Computed values

Within HSE06, cubic Si(110) grown on tetragonal CuGaS2(110) (remark: not checked against measurements) is found to have a valence-band edge of Si above that of CuGaS2 of 0.89 eV and a conduction-band edge of Si above that of CuGaS2 of -0.17 eV.